First-principles data

Crystal & Space group & System & Theory & Remark & Result & observed \\
\hline
NiAlS₂ & I4̄2d & (110) slab, d_slab = 7.3 Å & PBEsol+DMFT & - & largest long-lived d-shell local moment in the paramagnetic state 0.904 μB; highest instantaneous on-site magnetic moment of the d electrons 1.062 μB & - \\
Ca₆NbO₈ & Fm3̄m & Oᵢ⁰, 30-atom simulation cell & r²SCAN & - & displacement d_max of the most displaced host atom 0.359 Å & - \\
CaZrO₃ (calcium zirconium oxide) & R3c & - & r²SCAN & - & ΔHf -3.6 eV per atom & CaZrO3 (Pnma): formation enthalpy = -1765.2 kJ/mol (298 K) \\
SrGeF₆ (strontium hexafluorogermanate) & Fm3̄m & - & r2SCAN+rVV10 & - & ΔHf -3.3 eV per atom & - \\
CsSnBi & P63mc & (10-10) surface, 4.0 Å film & PBEsol & - & electron affinity (EA) 3.6 eV & - \\
A15 V₃Sn & Pm3̄n & - & WC & - & near-Fermi-level density of states (DOS, window half-width ≈ 0.4 eV) 1.403 states/eV per atom & - \\
Mg4VO5 & I4/m & - & PBEsol+U & not the ground state & calculated bandgap 1.8 eV & - \\
HfZrN & P3m1 & - & sX-LDA & - & near-Fermi-level density of states (DOS, window half-width ≈ 0.2 eV) 0.779 states/eV per atom; mean magnitude of the group velocity on the Fermi surface 3.509 10⁵ m/s & - \\